bare TiN(100), reaction MoCl5 → MoCl4* + Cl* at a full inhibitor layer of isopropanol (bound by iPrOH → C3H7O* + ½ H2; 5.0 per nm²), 1.78 nm² cell by rev-vdW-DF2//r²SCAN+rVV10 (remark: not checked against measurements; a product has no bond to the surface, and might desorb) => reaction energy (from the separated reactants to the adsorbed products) -1.68 eV
clean (111) facet of Ir, MoF6 adsorbed, slab cell with a surface area of 1.02 nm² by optB88-vdW//r²SCAN+rVV10 (remark: not checked against measurements; the adsorbed molecule has a nearly broken bond) => molecular adsorption energy (negative if bound) -0.45 eV
amorphous WO₃ slab with a surface OH density of 4.1 per nm², modeling the native oxide on tungsten, reaction O-H* + HfCl4 → O-HfCl3* + HCl at a full inhibitor layer of 3-hexyne (bound by hexyne + H* → C6H11*; 2.7 per nm²), 1.46 nm² periodic slab, gas held at 10 Pa by transition-state theory on r²SCAN+rVV10 (remark: not checked against measurements; from a constrained structure, not a true saddle; one patch of a glass that a learned potential made; the products lie above the transition state; with estimated vibrations) => Arrhenius activation energy of the reaction from the adsorbed state (250 °C) 1.11 eV, log10 of the prefactor of the reaction from the adsorbed state in s⁻¹ (250 °C) 13.1, log10 of the rate constant of the reaction from the adsorbed state in s⁻¹ (250 °C) 2.4, log10 of the reaction probability per collision (250 °C) -9.5
Ru(0001) surface covered by disordered RuO₂ with 3.8 OH/nm² (Ru native-oxide model), reaction O-H* + MoO2Br2 → O-MoOBr2(OH)*, 1.57 nm² periodic slab, gas held at 10 Pa by transition-state theory on rev-vdW-DF2//r²SCAN+rVV10 (remark: this method missed its lab check on sticking probabilities; a structure isn't fully relaxed; includes a change of the surface's moments; its electronic state is in doubt; one patch of a glass that a learned potential made; other bonds change too; the adsorbed molecule has a nearly broken bond; with estimated vibrations) => log10 of the rate constant of the reaction from the adsorbed state in s⁻¹ (250 °C) 6.1
clean (110) facet of Mo, bis(cyclopentadienyl)dihydridomolybdenum adsorbed on a full inhibitor layer of acetic acid (bound by AcOH → C2H3O* + O* + ½ H2; 3.9 per nm²), slab cell with a surface area of 1.54 nm² by transition-state theory on rev-vdW-DF2//r²SCAN+rVV10 (remark: not checked against measurements; with estimated vibrations) => Arrhenius activation energy of molecular desorption (250 °C) 0.59 eV, log10 of the rate constant of molecular desorption in s⁻¹ (150 °C) 10.0, log10 of the rate constant of molecular desorption in s⁻¹ (250 °C) 11.3, log10 of the rate constant of molecular desorption in s⁻¹ (350 °C) 12.2
a-Al₂O₃ (7.2 OH/nm²), reaction O-H* + WOCl4 → O-WOCl3* + HCl at a full inhibitor layer of (dimethylamino)trimethylsilane (bound by SiMe3(NMe2) + H* → SiC3H9* + C2H7N; 2.7 per nm²), less one molecule per cell,, 1.11 nm² periodic slab, gas held at 10 Pa by transition-state theory on r²SCAN+rVV10 (remark: not checked against measurements; one patch of a glass that a learned potential made; the slab has a lower form; with estimated vibrations) => Arrhenius activation energy of the reaction from the adsorbed state (400 °C) 0.55 eV, log10 of the prefactor of the reaction from the adsorbed state in s⁻¹ (400 °C) 13.2, log10 of the rate constant of the reaction from the adsorbed state in s⁻¹ (400 °C) 9.1, log10 of the reverse rate constant in s⁻¹ (400 °C) 7.6, log10 of the reaction probability per collision (400 °C) 0.0
a-HfO₂ (6.7 OH/nm²), reaction O-H* + Hf(NMe2)4 → O-Hf(NMe2)3* + HNMe2 (Hf(NMe2)4 = tetrakis(dimethylamido)hafnium) at a full inhibitor layer of dichlorodimethylsilane (bound by SiMe2Cl2 + H* → SiC2H6Cl* + HCl; 3.3 per nm²), less one molecule per cell,, 1.19 nm² periodic slab, gas held at 10 Pa by transition-state theory on ωB97M-V//r²SCAN+rVV10 (remark: not checked against measurements; one patch of a glass that a learned potential made; the top may be a constrained point on the way into the layer; with estimated vibrations) => log10 of the net rate per site in s⁻¹, ignoring competing reactions (150 °C) -0.7, log10 of the net rate per site in s⁻¹, ignoring competing reactions (250 °C) -1.8, log10 of the net rate per site in s⁻¹, ignoring competing reactions (350 °C) -2.6
amorphous MoO3 with 4.1 OH per nm² (a model of molybdenum's native oxide), MoCl5 adsorbed on a full inhibitor layer of bis(dimethylamino)dimethylsilane (bound by SiMe2(NMe2)2 + H* → SiC4H12N* + C2H7N; 2.0 per nm²), less one molecule per cell,, 1.46 nm² cell by transition-state theory on optB88-vdW//r²SCAN+rVV10 (remark: not checked against measurements; it binds more strongly between the inhibitors; one patch of a glass that a learned potential made; rates may be too high at low temperature; with estimated vibrations) => Arrhenius activation energy of molecular desorption (400 °C) 1.45 eV, log10 of the rate constant of molecular desorption in s⁻¹ (250 °C) 3.3, log10 of the rate constant of molecular desorption in s⁻¹ (400 °C) 6.4, log10 of the rate constant of molecular desorption in s⁻¹ (550 °C) 8.4
clean (111) facet of Cu, reaction Hf(NMe2)4 → C8H23HfN4* + H* (by C-H scission; Hf(NMe2)4 = tetrakis(dimethylamido)hafnium) at a full inhibitor layer of 1,3-diisopropylimidazol-2-ylidene (bound by IiPr → IiPr*; 1.3 per nm²), slab cell with a surface area of 1.48 nm² by optB88-vdW//r²SCAN+rVV10 (remark: not checked against measurements) => transition-state energy (relative to the separated reactants) 0.42 eV, activation barrier (from the adsorbed state) 1.56 eV, reaction energy (from the separated reactants to the adsorbed products) 0.23 eV
Si₀.₅Ge₀.₅(100) with OH on the Si end and H on the Ge end of each dimer, placed on alternate sides of the row, inhibitor layer of butanethiol (bound by BuSH → C4H9S* + H*, opening a bond of the surface), slab cell with a surface area of 1.22 nm² by optB88-vdW//r²SCAN+rVV10 (remark: r2SCAN+rVV10 missed its lab check on layers' densities and losses; one more molecule would fit; this layer may not form) => saturation coverage (until sites run out or further molecules gain over 0.5 eV less than the first) 1.6 molecules per nm²
bare cubic TaN(100), distorted, MoCl5 adsorbed on a full inhibitor layer of (dimethylamino)trimethylsilane (bound by SiMe3(NMe2) → SiC5H14N* + ½ H2; 1.9 per nm²), 1.54 nm² cell by transition-state theory on optB88-vdW//r²SCAN+rVV10 (remark: not checked against measurements; its electronic state is in doubt; the ideal slab's distortion is peculiar to this cell; with estimated vibrations) => Arrhenius activation energy of molecular desorption (400 °C) 5.87 eV, log10 of the rate constant of molecular desorption in s⁻¹ (250 °C) -36.9, log10 of the rate constant of molecular desorption in s⁻¹ (400 °C) -24.3, log10 of the rate constant of molecular desorption in s⁻¹ (550 °C) -16.3
β-Si₃N₄(0001) terminated with 6.0 Cl/nm² and 6.0 NH/nm², bis(ethylcyclopentadienyl)ruthenium adsorbed, slab cell with a surface area of 1.50 nm² by r²SCAN+rVV10 => change in the cell's dipole moment on adsorption (positive if its positive end points outward) 0.01 e Å, zero-point correction to the adsorption energy 0.01 eV, harmonic entropy of adsorption (250 °C, 1 bar) -176 J/(mol K)
(101) face of α-cristobalite (SiO₂) bearing 4.9 silicon–hydrogen bonds per square nanometer, reaction Si-H* + RuO4 → Si-(RuO4·H)*, 1.63 nm² periodic slab, gas held at 10 Pa by transition-state theory on ωB97M-V//r²SCAN+rVV10 (remark: r2SCAN+rVV10 missed its lab check on sticking probabilities; a lower, reacted state exists) => Arrhenius activation energy of the reaction from the adsorbed state (250 °C) 0.51 eV, log10 of the rate constant of the reaction from the adsorbed state in s⁻¹ (250 °C) 7.0, log10 of the reverse rate constant in s⁻¹ (250 °C) -31.7, log10 of the reaction probability per collision (250 °C) -5.9
bare Ru(0001), reaction HfCl4 → HfCl3* + Cl* at a full inhibitor layer of CF3C2H4SH (bound by CF3C2H4SH → C3H4SF3* + ½ H2; 5.7 per nm²), less one molecule per cell,, 1.57 nm² cell by optB88-vdW//r²SCAN+rVV10 (remark: not checked against measurements; the inhibitors move aside, over an unknown barrier; the reference layer relaxed to a lower form) => reaction energy (from the separated reactants to the adsorbed products) -0.49 eV
wz-CoO(0001) with 5.7 bridging OH nm⁻², as a model of the native oxide on cobalt, reaction Ru(tmm)(CO)3 → C7H5O3Ru* + H* (by C-H scission, and then H2O leaves to the gas; Ru(tmm)(CO)3 = tricarbonyl(trimethylenemethane)ruthenium) at a full inhibitor layer of 3-hexyne (bound by hexyne + H* → C6H11*; 2.8 per nm²), slab cell with a surface area of 1.40 nm² by HSE06-D3(BJ)//r²SCAN+rVV10 (remark: not checked against measurements; an unconfirmed saddle) => transition-state energy (relative to the separated reactants) 2.52 eV, activation barrier (from the adsorbed state) 2.89 eV, shift of the transition-state energy by the inhibitor (inhibited less uninhibited surface, each at its best site) 2.26 eV
bare Mo(110) versus amorphous HfO2 with 6.7 OH per nm², initial uptake of (cyclopentadienyl)indium with no inhibitor, precursor at 10 Pa by transition-state theory on rev-vdW-DF2//r²SCAN+rVV10 (no better than guessing on published processes) (remark: this method missed its lab check on sticking probabilities; first steps on ideal surfaces, not a film's selectivity; one patch of a glass that a learned potential made; this approach missed its lab check on selectivity; uptake on Mo(110) may be too high) => log10 of the uptake rate on Mo(110) over that on HfO2 (150 °C) 3.6, log10 of the uptake rate on Mo(110) over that on HfO2 (250 °C) 3.7, log10 of the uptake rate on Mo(110) over that on HfO2 (350 °C) 3.7
clean (111) facet of Pt, reaction C6H15O3Si* + H2O → Si(nPr)(OMe)3 + OH* at a full inhibitor layer of trimethoxy(propyl)silane (bound by Si(nPr)(OMe)3 → SiC6H15O3* + ½ H2; 1.8 per nm²), 1.67 nm² periodic slab, gas held at 10 Pa by transition-state theory on optB88-vdW//r²SCAN+rVV10 (remark: r2SCAN+rVV10 missed its lab check on layers' densities and losses) => Arrhenius activation energy of the reaction from the adsorbed state (250 °C) 1.52 eV, log10 of the rate constant of the reaction from the adsorbed state in s⁻¹ (250 °C) -2.4, log10 of the reverse rate constant in s⁻¹ (250 °C) 3.6, Arrhenius activation energy of desorption of the gaseous product (250 °C) 1.37 eV, log10 of the rate constant of desorption of the gaseous product in s⁻¹ (250 °C) 5.8, log10 of the reaction probability per collision (250 °C) -14.1
(110) face of silicon in which every outermost atom carries one hydrogen atom, reaction Si-H* + Hf(MeCp)2Me(OMe) → Si-Hf(MeCp)2Me* + MeOH (Hf(MeCp)2Me(OMe) = methoxo(methyl)bis(methylcyclopentadienyl)hafnium), 1.25 nm² periodic slab, gas held at 10 Pa by transition-state theory on r²SCAN+rVV10 (remark: this method missed its lab check on sticking probabilities; a lower path may exist; the saddle may be that of another motion; with estimated vibrations) => log10 of the net rate per site in s⁻¹, ignoring competing reactions (150 °C) -24.4, log10 of the net rate per site in s⁻¹, ignoring competing reactions (250 °C) -20.2, log10 of the net rate per site in s⁻¹, ignoring competing reactions (350 °C) -17.4, log10 of the net rate per site in s⁻¹, ignoring competing reactions (450 °C) -15.3
a-TiO₂ (4.1 OH/nm²), reaction O-[C5H13O2Si]* + HfCl4 → O-HfCl3* + [C5H13O2Si]Cl* at a full inhibitor layer of trimethoxy(propyl)silane (bound by Si(nPr)(OMe)3 + H* → SiC5H13O2* + CH4O; 2.0 per nm²), 1.46 nm² periodic slab, gas held at 10 Pa by transition-state theory on HSE06-D3(BJ)//r²SCAN+rVV10 (remark: not checked against measurements; from a constrained structure, not a true saddle; one patch of a glass that a learned potential made; the product can fall back, so it assumes a further step that takes 1 s; the top may be a constrained point on the way into the layer; with estimated vibrations) => log10 of the net rate per site in s⁻¹, ignoring competing reactions (250 °C) -6.1, log10 of the net rate per site in s⁻¹, ignoring competing reactions (350 °C) -6.8
clean (110) facet of W, reaction [C4H9S]* + TaCl5 → Cl* + [C4H9S]TaCl4 at a full inhibitor layer of butanethiol (bound by BuSH → C4H9S* + ½ H2; 6.1 per nm²), less one molecule per cell,, 1.48 nm² periodic slab, gas held at 10 Pa by transition-state theory on optB88-vdW//r²SCAN+rVV10 (remark: not checked against measurements; from a constrained structure, not a true saddle; other bonds change too; the adsorbed precursor is ionized, so this holds only at about one per cell; the reference layer relaxed to a lower form; the top may be a constrained point on the way into the layer; with estimated vibrations) => log10 of the net rate per site in s⁻¹, ignoring competing reactions (250 °C) -5.7, log10 of the net rate per site in s⁻¹, ignoring competing reactions (400 °C) -3.3, log10 of the net rate per site in s⁻¹, ignoring competing reactions (550 °C) -2.2